First-principles data

## LiCoF₄ (P2₁/c)
MACE-MPA-0 (machine-learned potential) results
remark: not the ground state; without LO-TO splitting
top optical phonon: 518 cm-1

## GaB₃N₂P₂ (Pmm2)
PBE+D3(BJ) results
volume: 14 Å³/atom